r2SCAN molecular dynamics gives the recoil ejection of Hf from the surface of monoclinic HfO2(001) fluorinated with 7.6 bridging F/nm² (kick 25° from the outward normal at a random open azimuth to the Hf atom, which has 4 Hf-O and 2 Hf-F bonds to the surface and lies 1.13 Å below the highest atom, 1.06 nm² cell at 0 K, one trajectory after a recoil of 30.67 eV, the departing fragment being the kicked atoms with any ligands that hung on them, less any that have broken away) (remark: may be off, as the trajectory didn't conserve energy well) a rise of the leaving fragment at t = 10.81 fs of 0.56 Å, a rise of the leaving fragment at t = 20.74 fs of 1.04 Å, a rise of the leaving fragment at t = 31.24 fs of 1.53 Å, a rise of the leaving fragment at t = 42.74 fs of 2.01 Å, a rise of the leaving fragment at t = 57.71 fs of 2.56 Å and a rise of the leaving fragment at t = 72.68 fs of 3.02 Å.

DFT (r2SCAN) predicts that an O atom (bonded to 3 In and 1 Zn; 3.80 Å from the defect) at an O vacancy with one H 3.6 Å away (charge -1; as H on metal; the missing O was bonded to 3 In and 1 Ga; the metals nearest to the vacant site are Zn at 1.5 Å, Ga at 1.6 Å, In at 2.5 Å, Zn at 2.8 Å and Zn at 3.5 Å) in amorphous In-Ga-Zn oxide (In:Ga:Zn = 3:1:2) (remark: such values missed their lab check; a learned potential made the glass; it may ionize in a larger cell; metals trap two of the electrons, and in HSE06 such forms are almost never as stable as charge +1) has a C_Q (e²qQ/h) of ¹⁷O of 1.04 MHz and an EFG asymmetry parameter η of 0.86.